optB86b-vdW gives the (101̄0) rhombohedral HfP₂Sc surface (R3̄m) (6.4 Å film) a density of states N(E) averaged over approximately EF ± 0.2 eV of 0.726 states/eV per atom.
PET-OMat-S (machine-learned potential) gives a neutral Ti vacancy in Mg2ZrTiN4 (P2/m) (48-atom cell, from the pure elements) a defect formation enthalpy ΔHf of 9.86 eV.
HSE06 predicts that Y_La (site 2 of 2) in tetragonal GaLa₅Te₈ (I4̄) (1 in 10) (remark: doubtful: it includes the strain energy of another functional's geometry) has a substitutional energy of 0.71 eV.
r²SCAN predicts that Va_Au[0] in rhombohedral AuSbSn₂ (R3m) (28-atom cell) has a density of states N(E) averaged over approximately EF ± 0.4 eV of 0.467 states/eV per atom.
r2SCAN+rVV10 gives the (110) orthorhombic NiPt₃ surface (Pmmm) (6.6 Å film) a density of states N(E) averaged over approximately EF ± 0.2 eV of 1.072 states/eV per atom, a spin polarization near the Fermi level of -54.53 % and a largest on-site spin moment of 1.226 Bohr magnetons.
SevenNet-0 (machine-learned potential) gives rhombohedral Co₈FeLuY₂ (R3m) a G_VRH of 32.03 GPa, a polycrystalline Young's modulus (Hill) of 87.08 GPa, an ω_max(Γ) of the simulation cell of 272.3 cm-1, an alloy formation enthalpy from the R3̄m parent compounds LuY₂Fe₉ and LuY₂Co₉ of -13.19 meV/atom, a polycrystalline Poisson's ratio ν (Hill average) of 0.359 and a polycrystalline longitudinal elastic wave velocity vl of 4.155 km/s.
LDA predicts that the (110) tetragonal FeTi₄Zn surface (P4/mmm) (10.4 Å film) has a calculated VBM–CBM gap of 0.00 eV.
PBEsol+DMFT gives SrRhBi (P21/m) a largest screened d-shell local moment in the paramagnetic phase of 0.066 Bohr magnetons, a highest instantaneous on-site magnetic moment of the d electrons of 1.080 Bohr magnetons and a quasi-particle mass in units of the bare band mass of 1.087.
r2SCAN+SOC gives Va_Nb[0] (site 4 of 4) in orthorhombic N₅Nb₇Ta (Amm2) (26-atom cell) a density of states N(E) averaged over approximately EF ± 0.4 eV of 0.436 states/eV per atom.
HSE06 predicts that a thin film exposing the (100) face of NiPPd (about 14 Å thick (on the ordered crystal's own axes), with Mn for the outermost Ni) has a magnetic moment of 0.28 μ_B/atom.
PBEsol gives Rh5NiAl6 (Immm) a calculated VBM–CBM gap of 0.00 eV.
r²SCAN gives a neutral H interstitial in CrCo3 (P63/mmc) (24-atom cell, Co-rich) (remark: doubtful) a defect formation enthalpy ΔHf of -5.34 eV.
PBEsol+DMFT predicts that trigonal Co₅IrRu₄ (P3m1) has a largest screened d-shell local moment in the paramagnetic phase of 0.881 Bohr magnetons and a highest instantaneous on-site magnetic moment of the d electrons of 1.657 Bohr magnetons.
LDA gives monoclinic Sb₆Se₂Te₇ (Cm) (remark: doubtful: the gap is so narrow that the bands may be crossed or inverted) a calculated VBM–CBM gap of 0.12 eV.
PBEsol predicts that the (112̄0) rhombohedral BiPSc₂ surface (R3m) (3.7 Å film) has a density of states N(E) averaged over approximately EF ± 0.2 eV of 0.115 states/eV per atom.
HSE06 gives Heᵢ[0] in tetragonal Ir₂VW (P4/mmm) (32-atom cell) a density of states N(E) averaged over approximately EF ± 0.4 eV of 0.534 states/eV per atom.